{"formula": "Ca2Cu2Cr2TeS5", "sg": "Pm, monoclinic", "xc": "DFT (PBEsol)", "magnetic moment [μB per atom]": 0.50}
{"formula": "C3H3BrO2", "sg": "Cmc21, orthorhombic", "xc": "vdW-DF-C09", "theoretical band gap [eV]": 2.98}
{"formula": "MoAu5", "sg": "P-62m", "case": "-1% biaxial strain in the (0001) plane", "xc": "r2SCAN meta-GGA", "volume [Å³ per atom]": 17.0}
{"formula": "elpasolite Cs2KCrF6", "xc": "HSEsol", "Poisson's ratio (Hill average)": 0.287, "longitudinal speed of sound in a polycrystal [km/s]": 3.911, "transverse speed of sound in a polycrystal [km/s]": 2.138, "elastic Debye temperature [K]": 272.3}
{"formula": "ZnMn2TiO6", "sg": "R3", "case": "-0.75% biaxial strain in the (0001) plane", "xc": "HSE06 hybrid DFT", "hole mass (harmonic mean over directions) [m_e]": 3.170, "largest spin moment on one atom [μB]": 4.309, "energy relative to the unstrained cell [meV/atom]": 1.476, "mean in-plane stress, positive in tension [GPa]": -3.060}
{"formula": "SrVB4", "sg": "P6/mmm, hexagonal", "xc": "SOGGA", "density of states within about 0.2 eV of the Fermi level [states/eV per atom]": 0.371}
{"formula": "Ba2Cu2BiSb", "sg": "P-4m2, tetragonal", "xc": "optB86b-vdW", "volume [Å³ per atom]": 29.6}
{"formula": "Ag3P11", "sg": "Cm, monoclinic", "case": "at 3 GPa", "xc": "HSEsol", "theoretical smallest direct gap [eV]": 1.843}
{"formula": "NbCoGe", "sg": "Pnma, orthorhombic", "xc": "LAK", "density of states within about 0.4 eV of the Fermi level [states/eV per atom]": 0.488}
{"formula": "C5H3Cl2HgI2P", "sg": "C2/c", "xc": "DFT-LDA", "hole mass (harmonic mean over directions) [m_e]": 0.709}
{"formula": "BSiPN4", "sg": "R3, rhombohedral", "xc": "PET-OMat-S (machine-learned potential)", "formation energy [eV per atom]": -0.90}
{"formula": "NaCdI3", "sg": "R-3, rhombohedral", "case": "-1% biaxial strain in the (0001) plane", "xc": "PBEsol+D3(BJ)", "electron effective mass [electron masses]": 0.26}
{"formula": "Ba3Mg2Cu2Bi4", "sg": "P-3m1, trigonal", "case": "-2% biaxial strain in the (0001) plane", "xc": "r2SCAN meta-GGA", "remark": "doubtful: the gap is so narrow that the bands may be crossed or inverted", "theoretical band gap [eV]": 0.14}
{"formula": "NaAgZnSnS4", "sg": "I-4, tetragonal", "xc": "r2SCAN meta-GGA", "theoretical smallest direct gap [eV]": 1.352}
{"formula": "Sr2YO3", "sg": "P-3m1, trigonal", "case": "P-3m1 order with 17% unlike pairs", "xc": "SevenNet-l3i5 (machine-learned potential)", "bulk modulus [GPa]": 90}
{"formula": "Ge7Si4C3", "sg": "R3m, rhombohedral", "case": "+0.8% biaxial strain in the (0001) plane", "xc": "r2SCAN meta-GGA", "lattice constant a [Å]": 3.670, "lattice constant c [Å]": 62.75, "density [g/cm³]": 4.470, "mean distance to the nearest neighbour [Å]": 2.132, "shortest distance from Si to its first shell of neighbours [Å]": 1.885, "longest distance from Si to its first shell of neighbours [Å]": 2.397}
{"formula": "Ti4RuCu3", "sg": "Pmm2, orthorhombic", "xc": "r2SCAN meta-GGA", "formation energy [eV per atom]": -0.17}
{"formula": "SrPd2SnP", "sg": "I4mm", "xc": "HSE06 hybrid DFT", "remark": "doubtful: it includes the strain energy of another functional's geometry", "formation energy [eV per atom]": -0.86}
{"formula": "Mn3Fe3PtCo", "sg": "P4mm, tetragonal", "xc": "BEEF-vdW", "remark": "doubtful", "magnetic moment [μB per atom]": 0.70}
{"formula": "RhCo2Pt2Al5", "sg": "P4/mmm, tetragonal", "xc": "MACE-MPA-0 (machine-learned potential)", "formation energy [eV per atom]": -0.83}
{"formula": "BaCeMn2O6", "sg": "P4/mmm", "xc": "HSE06 hybrid DFT", "remark": "doubtful: the cell isn't fully relaxed", "density of states within about 0.2 eV of the Fermi level [states/eV per atom]": 0.248, "spin polarisation near the Fermi level [%]": 100, "largest spin moment on one atom [μB]": 3.134}
{"formula": "CaMn2P2", "sg": "P-3m1", "xc": "HSE06 hybrid DFT", "spin polarisation near the Fermi level [%]": 29.35, "largest spin moment on one atom [μB]": 3.086}
{"formula": "RbAlPH", "sg": "P63mc", "xc": "revTPSS", "hole mass (harmonic mean over directions) [m_e]": 0.506}
{"formula": "Ba2HfO4", "sg": "I4/mmm, tetragonal", "case": "-0.5% biaxial strain in the (110) plane", "xc": "DFT (PBEsol)", "energy relative to the unstrained cell [meV/atom]": 0.676, "mean in-plane stress, positive in tension [GPa]": -1.160}